DFT results

pristine ruthenium (0001) substrate, surface Ru atom (bonded to 9 Ru, and to O and C of the adsorbate; level with the adsorbate-free surface's top heavy atom; one of 3 alike) beside intact adsorbed W(CO)6, θ = 0.99 nm⁻² | r2SCAN+rVV10 (remark: at best metastable, as a reacted form is lower) | shortest bond length Ru-Ru: 2.57 Å | longest bond length Ru-Ru: 2.76 Å | bond length Ru-O (to the adsorbate): 2.20 Å | bond length Ru-C (to the adsorbate): 2.28 Å